Calculated properties

Formula	Space group	System	Functional	Remark	Result
cubic Y2O3	Ia-3	Sc on Y's site, on the Y site with 6 O neighbours at a mean 2.28 Å, net spin 0 μB at charge 0 and 1 μB at charge -1	r²SCAN	from an extrapolated curve; such values missed their lab check	relaxation energy in charge state -1, from the equilibrium geometry of charge state 0 1.21 eV; Huang–Rhys factor S for relaxation in charge state -1 from the geometry of charge state 0 33
wurtzite AlN	-	Zn_Al-H_i, total magnetic moment 1 μB for q = -1 and 0 μB for q = -2	r²SCAN	one charge is never the lowest (negative U); the pair isn't bound at some charges; such values missed their lab check	relaxation energy in charge state -1, from the equilibrium geometry of charge state -2 1.10 eV; Huang–Rhys factor S for relaxation in charge state -1 from the geometry of charge state -2 17; effective phonon energy ħΩ in charge state -1, along the -1/-2 configuration coordinate 59 meV; relaxation energy in charge state -2, from the equilibrium geometry of charge state -1 1.44 eV; Huang–Rhys factor S for relaxation in charge state -2 from the geometry of charge state -1 19; effective phonon energy ħΩ in charge state -2, along the -1/-2 configuration coordinate 72 meV
A-La2O3	-	N_O defect, total magnetic moment 2 μB for q = +3 and 1 μB for q = +2	HSE06	one charge is never the lowest (negative U); such values missed their lab check	relaxation energy in charge state +3, from the equilibrium geometry of charge state +2 1.32 eV; Huang–Rhys factor S for relaxation in charge state +3 from the geometry of charge state +2 52; effective phonon energy ħΩ in charge state +3, along the +3/+2 configuration coordinate 21 meV; relaxation energy in charge state +2, from the equilibrium geometry of charge state +3 1.29 eV; Huang–Rhys factor S for relaxation in charge state +2 from the geometry of charge state +3 55; effective phonon energy ħΩ in charge state +2, along the +3/+2 configuration coordinate 20 meV
α-Al2O3	R-3c	Ga on Al's site next to interstitial H, net spin 1 μB at charge -2 and 0 μB at charge -3, in a metastable form at charge -2	HISS	it has rearranged away from the named sites; the pair isn't bound at some charges; such values missed their lab check	relaxation energy in charge state -2, from the equilibrium geometry of charge state -3 1.97 eV; Huang–Rhys factor S for relaxation in charge state -2 from the geometry of charge state -3 33; effective phonon energy ħΩ in charge state -2, along the -2/-3 configuration coordinate 54 meV; relaxation energy in charge state -3, from the equilibrium geometry of charge state -2 1.98 eV; Huang–Rhys factor S for relaxation in charge state -3 from the geometry of charge state -2 30; effective phonon energy ħΩ in charge state -3, along the -2/-3 configuration coordinate 61 meV
stibnite Sb2S3	-	W_i defect	r2SCAN+rVV10 with HSE06 band edges	a lower state may be missing; unreliable, as a larger cell changes the relaxation energy greatly	Franck–Condon relaxation energy on electron trapping by the +5 charge state 0.16 eV; average vibrational quantum for electron capture by a centre of charge +5 29 meV
diamond cubic Si	-	Pt_Si-S_Si, total magnetic moment 0 μB for q = +2 and 1 μB for q = +1	HISS	such values missed their lab check	relaxation energy in charge state +2, from the equilibrium geometry of charge state +1 0.14 eV; Huang–Rhys factor S for relaxation in charge state +2 from the geometry of charge state +1 6.3; effective phonon energy ħΩ in charge state +2, along the +2/+1 configuration coordinate 23 meV; relaxation energy in charge state +1, from the equilibrium geometry of charge state +2 0.14 eV; Huang–Rhys factor S for relaxation in charge state +1 from the geometry of charge state +2 6.1; effective phonon energy ħΩ in charge state +1, along the +2/+1 configuration coordinate 22 meV
baddeleyite-type HfO2	-	Sn_Hf-H_i, net magnetization 0 μB (q = -1), 1 μB (q = -2), metastable geometry for q = -1	HISS	one charge is never the lowest (negative U); the pair isn't bound at some charges; such values missed their lab check	relaxation energy in charge state -1, from the equilibrium geometry of charge state -2 1.61 eV; Huang–Rhys factor S for relaxation in charge state -1 from the geometry of charge state -2 34; effective phonon energy ħΩ in charge state -1, along the -1/-2 configuration coordinate 44 meV; effective phonon energy ħΩ in charge state -2, along the -1/-2 configuration coordinate 34 meV
wurtzite GaN	-	Be_Ga-Ca_Ga, total magnetic moment 1 μB for q = -1 and 0 μB for q = -2	r²SCAN	the pair isn't bound at some charges; such values missed their lab check	relaxation energy in charge state -1, from the equilibrium geometry of charge state -2 0.44 eV; Huang–Rhys factor S for relaxation in charge state -1 from the geometry of charge state -2 10; effective phonon energy ħΩ in charge state -1, along the -1/-2 configuration coordinate 35 meV; relaxation energy in charge state -2, from the equilibrium geometry of charge state -1 0.59 eV; Huang–Rhys factor S for relaxation in charge state -2 from the geometry of charge state -1 13; effective phonon energy ħΩ in charge state -2, along the -1/-2 configuration coordinate 39 meV
ordered Ga0.875Al0.125As	F-43m, #216	Ir_Ga defect, alloy with ordered site occupancy, 4a crystallographic site with 4 adjacent arsenic atoms, 2.46 Å away on average	r2SCAN with HSE06 band edges	unreliable, as a larger cell changes the relaxation energy greatly	Franck–Condon relaxation energy on electron trapping by the +1 charge state 0.18 eV; average vibrational quantum for electron capture by a centre of charge +1 20 meV
BN	F-43m	vanadium (V, which isn't a vacancy) on B's site, net spin 2 μB at charge 0 and 3 μB at charge -1	DD-r2SCAN	such values missed their lab check	relaxation energy in charge state 0, from the equilibrium geometry of charge state -1 0.55 eV; Huang–Rhys factor S for relaxation in charge state 0 from the geometry of charge state -1 6.8; effective phonon energy ħΩ in charge state 0, along the 0/-1 configuration coordinate 69 meV; relaxation energy in charge state -1, from the equilibrium geometry of charge state 0 0.53 eV; Huang–Rhys factor S for relaxation in charge state -1 from the geometry of charge state 0 6.5; effective phonon energy ħΩ in charge state -1, along the 0/-1 configuration coordinate 68 meV
ordered Hf0.5Zr0.5O2	Pc, #7	Y_Zr-H_i, total magnetic moment 0 μB for q = 0 and 1 μB for q = -1	HSE06	one charge is never the lowest (negative U); such values missed their lab check	relaxation energy in charge state 0, from the equilibrium geometry of charge state -1 1.21 eV; Huang–Rhys factor S for relaxation in charge state 0 from the geometry of charge state -1 23; effective phonon energy ħΩ in charge state 0, along the 0/-1 configuration coordinate 46 meV; effective phonon energy ħΩ in charge state -1, along the 0/-1 configuration coordinate 43 meV
periclase (MgO)	-	N_O defect, total magnetic moment 0 μB for q = +3 and 1 μB for q = +2	HSE06	it has rearranged away from the named sites; a lower electronic state was found; one charge is never the lowest (negative U); such values missed their lab check	relaxation energy in charge state +3, from the equilibrium geometry of charge state +2 2.10 eV; relaxation energy in charge state +2, from the equilibrium geometry of charge state +3 4.49 eV
wurtzite ZnO	P63mc	In on Zn's site next to interstitial H, net spin 1 μB at charge +1 and 0 μB at charge 0, in a metastable form at charge 0	DD-r2SCAN	one charge is never the lowest (negative U); the pair isn't bound at some charges; such values missed their lab check	relaxation energy in charge state +1, from the equilibrium geometry of charge state 0 0.76 eV; Huang–Rhys factor S for relaxation in charge state +1 from the geometry of charge state 0 25; effective phonon energy ħΩ in charge state +1, along the +1/0 configuration coordinate 25 meV; relaxation energy in charge state 0, from the equilibrium geometry of charge state +1 0.55 eV; Huang–Rhys factor S for relaxation in charge state 0 from the geometry of charge state +1 17; effective phonon energy ħΩ in charge state 0, along the +1/0 configuration coordinate 25 meV
InGaZnO4	P2/m, #10	Li_Zn-N_O, ordered-cation cell, O site, neighbours 2 Ga + 2 Zn, d_avg = 2.03 Å, M = 2 μB (q = +2), M = 1 μB (q = +1), metastable at q = +1	HSE06	one charge is never the lowest (negative U); such values missed their lab check	relaxation energy in charge state +2, from the equilibrium geometry of charge state +1 1.40 eV; Huang–Rhys factor S for relaxation in charge state +2 from the geometry of charge state +1 57; effective phonon energy ħΩ in charge state +2, along the +2/+1 configuration coordinate 21 meV; relaxation energy in charge state +1, from the equilibrium geometry of charge state +2 1.52 eV; Huang–Rhys factor S for relaxation in charge state +1 from the geometry of charge state +2 47; effective phonon energy ħΩ in charge state +1, along the +2/+1 configuration coordinate 29 meV
α-quartz SiO2	-	As_Si-C_O, net magnetization 0 μB (q = -1), 1 μB (q = -2), metastable geometry for q = -1	r²SCAN	it has rearranged away from the named sites; one charge is never the lowest (negative U); the pair isn't bound at some charges; such values missed their lab check	relaxation energy in charge state -1, from the equilibrium geometry of charge state -2 2.02 eV; Huang–Rhys factor S for relaxation in charge state -1 from the geometry of charge state -2 71; effective phonon energy ħΩ in charge state -1, along the -1/-2 configuration coordinate 25 meV; effective phonon energy ħΩ in charge state -2, along the -1/-2 configuration coordinate 27 meV; emission linewidth at 0 K for hole capture by the -2 charge state 0.59 eV
antiferrodistortive SrTiO3	-	Os_Ti defect, total magnetic moment 2 μB for q = +2 and 3 μB for q = +1	DD-r2SCAN	depends on the cell's size; may include a distortion of the host itself; such values missed their lab check	relaxation energy in charge state +2, from the equilibrium geometry of charge state +1 0.87 eV; Huang–Rhys factor S for relaxation in charge state +2 from the geometry of charge state +1 15; effective phonon energy ħΩ in charge state +2, along the +2/+1 configuration coordinate 48 meV; relaxation energy in charge state +1, from the equilibrium geometry of charge state +2 0.91 eV; Huang–Rhys factor S for relaxation in charge state +1 from the geometry of charge state +2 16; effective phonon energy ħΩ in charge state +1, along the +2/+1 configuration coordinate 48 meV
4H-SiC	-	C_Si-P_Si, kk configuration on Si sites, total magnetic moment 1 μ_B for q = 0 and 0 μ_B for q = -1	HSE06	one charge is never the lowest (negative U); such values missed their lab check	relaxation energy in charge state 0, from the equilibrium geometry of charge state -1 0.80 eV; Huang–Rhys factor S for relaxation in charge state 0 from the geometry of charge state -1 12; effective phonon energy ħΩ in charge state 0, along the 0/-1 configuration coordinate 61 meV; relaxation energy in charge state -1, from the equilibrium geometry of charge state 0 0.52 eV; Huang–Rhys factor S for relaxation in charge state -1 from the geometry of charge state 0 8.0; effective phonon energy ħΩ in charge state -1, along the 0/-1 configuration coordinate 59 meV
zinc-blende AlAs	F-43m, #216	H_i defect, total magnetic moment 0 μB for q = +1 and 1 μB for q = 0	HSE06	one charge is never the lowest (negative U); from an extrapolated curve; such values missed their lab check	relaxation energy in charge state 0, from the equilibrium geometry of charge state +1 0.89 eV
rutile tin(IV) oxide	P4₂/mnm, no. 136	Sn-site Re, total magnetization (μB): 0 for q = +3, 1 for q = +2	HISS	such values missed their lab check	relaxation energy in charge state +3, from the equilibrium geometry of charge state +2 1.02 eV; Huang–Rhys factor S for relaxation in charge state +3 from the geometry of charge state +2 26; effective phonon energy ħΩ in charge state +3, along the +3/+2 configuration coordinate 33 meV; relaxation energy in charge state +2, from the equilibrium geometry of charge state +3 1.06 eV; Huang–Rhys factor S for relaxation in charge state +2 from the geometry of charge state +3 27; effective phonon energy ħΩ in charge state +2, along the +3/+2 configuration coordinate 34 meV
beta-Si3N4	-	B_Si-C_Si, total magnetic moment 0 μB for q = -1 and 1 μB for q = -2	r²SCAN	the pair isn't bound at some charges; such values missed their lab check	relaxation energy in charge state -1, from the equilibrium geometry of charge state -2 1.08 eV; Huang–Rhys factor S for relaxation in charge state -1 from the geometry of charge state -2 17; effective phonon energy ħΩ in charge state -1, along the -1/-2 configuration coordinate 58 meV; effective phonon energy ħΩ in charge state -2, along the -1/-2 configuration coordinate 43 meV; emission linewidth at 0 K for hole capture by the -2 charge state 0.45 eV
rutile TiO2	P42/mnm, #136	Os_Ti defect, total magnetic moment 3 μB for q = +1 and 2 μB for q = 0	HSE06	depends on the cell's size; such values missed their lab check	relaxation energy in charge state +1, from the equilibrium geometry of charge state 0 0.94 eV; Huang–Rhys factor S for relaxation in charge state +1 from the geometry of charge state 0 24; effective phonon energy ħΩ in charge state +1, along the +1/0 configuration coordinate 33 meV; relaxation energy in charge state 0, from the equilibrium geometry of charge state +1 0.86 eV; Huang–Rhys factor S for relaxation in charge state 0 from the geometry of charge state +1 22; effective phonon energy ħΩ in charge state 0, along the +1/0 configuration coordinate 31 meV
ZB InP	-	Tc_In defect, total magnetic moment 1 μB for q = +1 and 0 μB for q = 0	HSE06	such values missed their lab check	relaxation energy in charge state +1, from the equilibrium geometry of charge state 0 0.10 eV; Huang–Rhys factor S for relaxation in charge state +1 from the geometry of charge state 0 4.7; effective phonon energy ħΩ in charge state +1, along the +1/0 configuration coordinate 18 meV; relaxation energy in charge state 0, from the equilibrium geometry of charge state +1 0.10 eV; Huang–Rhys factor S for relaxation in charge state 0 from the geometry of charge state +1 4.6; effective phonon energy ħΩ in charge state 0, along the +1/0 configuration coordinate 19 meV
monoclinic ZrO2	P21/c, #14	As_O defect, 4-fold Zr-coordinated O site, mean distance 2.21 Å, total magnetic moment 0 μB for q = +5 and 1 μB for q = +4, metastable configuration for q = +5	DD-r2SCAN	it has rearranged away from the named sites; one charge is never the lowest (negative U); an unsure charge correction; such values missed their lab check	relaxation energy in charge state +5, from the equilibrium geometry of charge state +4 1.70 eV; Huang–Rhys factor S for relaxation in charge state +5 from the geometry of charge state +4 55; effective phonon energy ħΩ in charge state +5, along the +5/+4 configuration coordinate 27 meV; relaxation energy in charge state +4, from the equilibrium geometry of charge state +5 2.81 eV; Huang–Rhys factor S for relaxation in charge state +4 from the geometry of charge state +5 110; effective phonon energy ħΩ in charge state +4, along the +5/+4 configuration coordinate 24 meV
rutile GeO2	P42/mnm	Fe on Ge's site, net spin 2 μB at charge 0 and 3 μB at charge -1, in a metastable form at charge -1	HISS	a lower electronic state was found; such values missed their lab check	relaxation energy in charge state 0, from the equilibrium geometry of charge state -1 1.15 eV; Huang–Rhys factor S for relaxation in charge state 0 from the geometry of charge state -1 16; effective phonon energy ħΩ in charge state 0, along the 0/-1 configuration coordinate 65 meV; relaxation energy in charge state -1, from the equilibrium geometry of charge state 0 1.26 eV; Huang–Rhys factor S for relaxation in charge state -1 from the geometry of charge state 0 18; effective phonon energy ħΩ in charge state -1, along the 0/-1 configuration coordinate 67 meV
sinoite (Si2N2O)	-	Cr_Si defect, total magnetic moment 2 μB for q = 0 and 3 μB for q = -1	HSE06	such values missed their lab check	relaxation energy in charge state 0, from the equilibrium geometry of charge state -1 1.15 eV; Huang–Rhys factor S for relaxation in charge state 0 from the geometry of charge state -1 23; effective phonon energy ħΩ in charge state 0, along the 0/-1 configuration coordinate 44 meV; relaxation energy in charge state -1, from the equilibrium geometry of charge state 0 1.15 eV; Huang–Rhys factor S for relaxation in charge state -1 from the geometry of charge state 0 22; effective phonon energy ħΩ in charge state -1, along the 0/-1 configuration coordinate 44 meV
zinc-blende GaP	F-43m, #216	H_i defect, net magnetization 0 μB (q = +1), 1 μB (q = 0), metastable geometry for q = 0	HSE06	one charge is never the lowest (negative U); such values missed their lab check	relaxation energy in charge state +1, from the equilibrium geometry of charge state 0 0.37 eV; Huang–Rhys factor S for relaxation in charge state +1 from the geometry of charge state 0 14; effective phonon energy ħΩ in charge state +1, along the +1/0 configuration coordinate 25 meV; relaxation energy in charge state 0, from the equilibrium geometry of charge state +1 0.17 eV; Huang–Rhys factor S for relaxation in charge state 0 from the geometry of charge state +1 8.3; effective phonon energy ħΩ in charge state 0, along the +1/0 configuration coordinate 19 meV
zinc-blende GaAs	F-43m, #216	Be_Ga-v_Ga, total magnetic moment 2 μB for q = -2 and 1 μB for q = -3	HSE06	the pair isn't bound at some charges; such values missed their lab check	relaxation energy in charge state -2, from the equilibrium geometry of charge state -3 0.13 eV; Huang–Rhys factor S for relaxation in charge state -2 from the geometry of charge state -3 11; effective phonon energy ħΩ in charge state -2, along the -2/-3 configuration coordinate 11 meV; relaxation energy in charge state -3, from the equilibrium geometry of charge state -2 0.22 eV; Huang–Rhys factor S for relaxation in charge state -3 from the geometry of charge state -2 16; effective phonon energy ħΩ in charge state -3, along the -2/-3 configuration coordinate 13 meV